First-principles data

TiAg, (101) film, about 14 Å thick / DFT-LDA / calculated band-gap energy 0.00 eV
BaRuZnP, (100) surface slab, ~8 Å thick, indexed on the ordered crystal's axes / HSE06 hybrid DFT / work function φ 2.85 eV
Au3Ag7Al in P3 / OFR2 / DOS within ~0.4 eV of EF 0.287 states/eV per atom
orthorhombic BaGe2 / DFT (PBEsol) / calculated width of the largest electronic gap close to EF 0.394 eV / calculated ε(lowest unoccupied) − ε(highest occupied) 0.394 eV [experiment: band gap 1.0 eV (orthorhombic)]